Computed values

formula & case & method & remark & result \\
\hline
m-hafnium oxide & S atom occupying an O lattice site paired with a Sr atom occupying a Hf lattice site (SO–SrHf), charge +1, spin 1/2, on the O site with 3 Hf at a mean 2.08 Å, about C1 symmetry, nucleus: S with 2 O at 1.66 to 2.03 Å, 3 Hf at 2.49 to 3.31 Å and 1 Sr at 2.74 Å, part of the defect and with the most spin & hybrid DFT (HSE06) & this charge is never the stable one; the isotropic part lacks core polarization & A_iso(³³S) 208 MHz; ³³S anisotropic hf interaction constant b (A_parallel = a_iso + 2b) 51.7 MHz \\
Al_4 cluster on 1L-MoTe₂ & most stable cluster geometry obtained, surface reaction not included & rev-vdW-DF2 & the same calculation in r2SCAN+rVV10 missed its lab check & per-atom dissociation energy of the supported cluster into isolated adatoms 0.69 eV; detachment energy of one atom to an isolated adatom 1.51 eV; energy per atom relative to the bulk metal 1.33 eV; E_bind per atom, free-atom reference (positive = stable) 2.02 eV; energy to split into supported clusters of 2 and 2 atoms 1.86 eV \\